Calculated properties

an extra C atom in amorphous Ti42C17N41, in one cell, at the most stable site, with nearby atoms C 1.41, C 1.45, Ti 2.05, Ti 2.57 Å away, without zero-point energy
functional: RPBE on rescaled r2SCAN geometries
remark: not checked against measurements; the glass itself settled at a site, which makes this unsure; a most stable site has a host atom moved to another place, and a lower one may have been missed; a learned potential made the glass
solution energy at the most stable site (per atom, from diamond): 0.07 eV

added oxygen atom in amorphous W₆₄B₂₀N₁₆, single-cell value, strongest binding site, W neighbor distances 2.01/2.04/2.08/2.11 Å, w/o ZPE
functional: PBEsol on rescaled r2SCAN geometries
remark: not checked against measurements; a learned potential made the glass
solution energy at the most stable site (per atom, from triplet O2 gas): -2.43 eV

added nitrogen atom in amorphous TiN, single-cell value, strongest binding site, Ti neighbor distances 1.89/1.96/1.98/1.98 Å, w/o ZPE
functional: PBEsol on rescaled r2SCAN geometries
remark: not checked against measurements; a learned potential made the glass
solution energy at the most stable site (per atom, from N2 gas): -2.09 eV

added chlorine atom in amorphous Ta₅₀C₂₅N₂₅, single-cell value, strongest binding site, Ta neighbor distances 2.44/2.55/2.56/2.76 Å, w/o ZPE
functional: PBEsol on rescaled r2SCAN geometries
remark: not checked against measurements; a site's energy may be too low, if the glass itself settled; a most stable site has a host atom moved to another place, and a lower one may have been missed; a learned potential made the glass
solution energy at the most stable site (per atom, from Cl2 gas): 0.02 eV

an extra F atom in amorphous Ta4N, in one cell, at the most stable site, with nearby atoms Ta 2.21, Ta 2.23, Ta 2.49, Ta 2.55 Å away, without zero-point energy
functional: r²SCAN
remark: not checked against measurements; a most stable site has a host atom moved to another place, and a lower one may have been missed; a learned potential made the glass
solution energy at the most stable site (per atom, from F2 gas): -3.37 eV

an extra O atom in amorphous Ti42C17N41, mean over cells, without zero-point energy
functional: r²SCAN
remark: not checked against measurements; a most stable site has a host atom moved to another place, and a lower one may have been missed; a cell of the glass isn't fully settled; a learned potential made the glass
solution energy at the most stable site (per atom, from triplet O2 gas): -4.14 eV

an extra F atom in amorphous Ti42C17N41, in one cell, at the most stable site, with nearby atoms Ti 1.96, Ti 2.03, N 2.52 Å away, without zero-point energy
functional: r²SCAN
remark: not checked against measurements; a learned potential made the glass
solution energy at the most stable site (per atom, from F2 gas): -4.56 eV

added hydrogen atom in amorphous Ru₇₂B₂₈, single-cell value, strongest binding site, Ru neighbor distances 1.81/1.88/1.93/2.16 Å, w/o ZPE
functional: r²SCAN
remark: this method missed its lab check on diffusion barriers; a learned potential made the glass
solution energy at the most stable site (per atom, from H2 gas): 0.00 eV